First-principles data

Within r2SCAN, Ba$_{2}$Au$_{3}$Zn$_{2}$ [Cmcm] is found to have a calculated energy band gap of 0.00 eV.
Within r2SCAN, BaPdAuIn [R3m] is found to have a calculated energy band gap of 0.00 eV.